DFT results

TiRu2CN2 (P-3m1) by PET-OMAD-S (machine-learned potential) => lowest optical phonon at the zone centre (negative if imaginary) -185.5 cm⁻¹
MgZn3S2Se2 (P3m1, #156) by hybrid DFT (HSE06) => computed band gap 2.77 eV